PET-OMat-S (machine-learned potential) predicts that ordered Hg0.5Cd0.5S0.5Te0.5 (R3m, no. 160) ((0001)-plane biaxial strain: +1%) (remark: without LO-TO splitting) has a maximum zone-center phonon frequency (no LO-TO splitting) of 239 1/cm.
r2SCAN meta-GGA predicts that Mg2Sc6O (Fm-3m, no. 225) ((110)-plane biaxial strain: -4.5%) has a mean atomic volume of 19.6 A^3/atom.
r2SCAN meta-GGA predicts that GdCoPb5 (P4/mmm) has an electronic density of states near the Fermi level (within about 0.2 eV) of 0.509 states/eV per atom, a spin polarization ratio near the Fermi energy of -26.56 % and a maximum local spin moment of 6.803 Bohr magnetons.
r²SCAN+rVV10 gives ZnNi2Br6 (P-31m, no. 162) (using the CdNi2Br6 cell parameters) a Voigt–Reuss–Hill shear modulus of 12.07 GPa, a polycrystalline Young's modulus (Hill) of 29.75 GPa, a C11 of 70.10 GPa, a C12 of 20.61 GPa, a C13 of 3.95 GPa and a C33 of 16.18 GPa.
PET-OMat-S (machine-learned potential) gives TaCr4Al3 (P4/mmm, no. 123) a lowest zone-center optical phonon frequency (negative if imaginary) of 94.41 1/cm.
r2SCAN meta-GGA gives Pb2LaTaO6 (R-3, no. 148) (remark: doubtful) a hole effective mass (harmonic mean over directions) of 0.897 m_0.
GGA-PBEsol gives ordered Cd0.6Hg0.4S0.6Te0.4 (I-4m2, no. 119) (-1.2% [001] uniaxial strain) a mean atomic volume of 28.5 A^3/atom.
DFT-LDA gives YPo (Fm-3m, no. 225) a calculated electronic band gap of 0.00 eV.